Calculated properties

[RPBE on r²SCAN geometries] Ti3SiC2 (P63/mmc), interstitial Be (remark: not checked against measurements): solution energy (against bulk Be) = 0.40 eV
[ωB97M-V//ωB97X-D3(BJ)] the product complex of the gas-phase silylation Pt(CH3)2(cod) + Si2Cl6 → Pt(SiCl3)(CH3)(cod) + SiCl3CH3, singlet; cod: 1,5-cyclooctadiene (remark: not checked against measurements): enthalpy at 298 K relative to the separated reactants = -192.3 kJ/mol
[PBEsol with a finer k-mesh on r²SCAN+rVV10 geometries] Ir(001) top electrode / P4mm BaTiO3(001) / SrO-terminated SrRuO3(001) bottom electrode stack under short-circuit conditions, film 17 cation planes thick, TiO2-terminated, cubic perovskite SrRuO3 and fcc Ir both strained to fit the film, abrupt interfaces and a single domain, polarized downward (remark: the same calculation in HSE06 missed its lab check; sensitive to spin; a band edge is near the Fermi level in r2SCAN+rVV10, so carriers may spill into the film): electron barrier (interface that the polarization points away from) = 0.28 eV, electron barrier (interface that the polarization points toward) = 0.02 eV, hole barrier (interface that the polarization points away from) = 1.54 eV, hole barrier (interface that the polarization points toward) = 1.80 eV
[r²SCAN+rVV10] amorphous SiO2 with 4.1 OH per nm², band of the O-H stretch of hydrogen-bonded OH bonded to Si (the higher in wavenumber of 2 such; 2 modes per cell) at the reacting site before the step O-H* + (O)2Hf(C5H5)(NMe2)* → (O)3Hf(C5H5)* + HNMe2 (earlier: HfCp(NMe2)3 binds at O-H and loses NMe2 as HNMe2, then the grafted group loses NMe2 as HNMe2 to another O-H), 1.5 nm² cell (remark: such values missed their lab check in r2SCAN+rVV10; one small patch, and a learned potential made the glass; rough for a hydrogen-bonded group): anharmonic wavenumber (Morse estimate) = 3393 cm-1
[DD-r²SCAN] GaN, Mg_Ga–Li_Ga pair, total spin moment of 1 μB in the -2 charge state and 0 μB in the -3 charge state (remark: the pair isn't bound at some charges): transition level above valence band (-2/-3) = 2.27 eV, transition level below conduction band (-2/-3) = 1.43 eV
[r²SCAN] Ta-site Be in amorphous Ta39Al14N47, mean across local environments, one per site (remark: not checked against measurements; a learned potential made the glass): substitution energy (against bulk Be and bulk Ta) = 0.97 eV
[binary-encounter-Bethe (BEB) theory on G0W0 levels//ωB97X-D3(BJ)] gaseous Sn(SiH3)4, name: tetrakis(silyl)tin (remark: this method missed its lab check): peak total electron-impact ionization cross section = 23.8 Å²
[TASK] C on O's site near the interface of amorphous Al2O3 on amorphous InGaZn4O7, 6.6 Å into the amorphous InGaZn4O7 from interface 1 (remark: one site in one model; shallow levels aren't counted; a nearby site is lower; a lower state of another sort isn't counted; includes a wider rearrangement of the stack): stable charge with the Fermi level at the VBM of amorphous InGaZn4O7 = 6 e, stable charge with the Fermi level at the CBM of amorphous InGaZn4O7 = -2 e
[r²SCAN on HSE06 geometries] rutile SnO2 (P4_2/mnm), Ag_Sn defect, charge 0, spin 1/2, about C2h symmetry, nucleus: Sn with 6 O at 2.05 to 2.09 Å, 3.71 Å from the atom with the most spin, mean of 2 alike: net spin on the atom (in its Voronoi cell) = 0.000 electrons
[DD-r²SCAN] zinc blende Si0.5Ge0.5, v_Ge–v_Ge pair, atomically ordered alloy, net magnetization 0 μB/cell (q = 0), 1 μB/cell (q = -1) (remark: the same atoms are lower as another defect; the spin is unsure; may be a broken-symmetry spin state; such barriers missed their lab check, and real ones can be far lower): Marcus capture barrier (hole capture at charge -1) = 0.07 eV
[r²SCAN molecular dynamics] InGaAs2, recoiling In atom, CuAu-ordered zinc blende structure, bonded to 4 As, 144-atom cell at 0 K, kicked along [-0.52 -0.3 1], 24° from pointing at a bonded neighbour, on a line that passes 1.1 Å from the As atom 2.4 Å ahead, one trajectory after a recoil of 17.2 eV: distance of the struck atom from its site (at 7.21 fs) = 0.38 Å, distance of the struck atom from its site (at 11.55 fs) = 0.61 Å, distance of the struck atom from its site (at 16.17 fs) = 0.83 Å, distance of the struck atom from its site (at 24.32 fs) = 1.15 Å, distance of the struck atom from its site (at 33.14 fs) = 1.40 Å, distance of the struck atom from its site (at 50.62 fs) = 1.84 Å
[r²SCAN with a full core hole] low-density amorphous InGaZnO4 (4.75 g/cm³), O atom (neighbours Ga at 1.80 Å (which has 4 O), Ga at 1.86 Å (4 O), Ga at 2.27 Å (4 O); 2.59 Å from the defect) at an O vacancy (charge 0; the missing O was bonded to 2 In and 1 Ga; nearest metals Ga at 1.4 Å, In at 2.0 Å, In at 2.0 Å, Ga at 3.1 Å and Zn at 3.1 Å) (remark: such values missed their lab check; a learned potential made the glass): shift of the onset of the O K-edge absorption (relative to the same atom without the defect) = -1.38 eV, shift of the centroid of the O K-edge absorption (relative to the same atom without the defect) = -0.36 eV
[rev-vdW-DF2//r²SCAN+rVV10] otherwise clean GaN(10-10) with one Sc placed in the nearest top site of like kind that is not bonded to the site, reaction NH3(g) + CH3* → NH2* + CH4(g) (exchange with a surface group; the molecule's H atom bonds to the surface group's C atom, and the rest of the molecule stays on the surface) at a surface Ga atom, H adsorbed on a neighbouring N atom, 1.32 nm² slab cell (remark: not checked against measurements; the barrier may be largely the molecule's release from another site): activation barrier (from the adsorbed state) = 1.54 eV, transition-state energy (relative to the separated reactants) = 0.09 eV, reverse barrier (from the adsorbed products) = 1.49 eV
[r²SCAN ΔSCF on r²SCAN+rVV10 geometries] clean Mo(110) surface, C atom (in CH3Zn; bonded to 3 H and Zn) of reacted ZnMe2 (split into CH3Zn (on Mo) and CH3 (on Mo)), areal coverage of 0.89 per square nanometer (remark: its lab check passed, but had no case like this; other products may be lower; a charge-transfer final state, so the main line may lie higher): core-level C 1s binding energy (from the Fermi level, calibrated to one measured line) = 282.88 eV
[PBEsol on r²SCAN+rVV10 geometries] orthorhombic (Pca2_1) Hf0.5Zr0.5O2(111) ferroelectric capacitor with Ru(0001) electrodes at zero bias, 6 cation planes thick, ordered alloy, hcp Ru strained to fit the film, abrupt single-domain model, polarization counted from cubic fluorite, with Sn in place of all the outermost cations at its top interface (remark: not checked against measurements; such voltages were far off in lab checks, mostly with the wrong sign): built-in voltage (top electron barrier minus bottom, at zero displacement field) = 0.34 V
[optB88-vdW//rev-vdW-DF2] reaction Co(tmeda)* → Co(CH3N(CH3)CH2CHN(CH3)CH3)* + H* on Co/Si-terminated CoSi2(110), tmeda: tetramethylethylenediamine (remark: this method puts whole depositions too far uphill): reaction energy (each species adsorbed separately) = -0.29 eV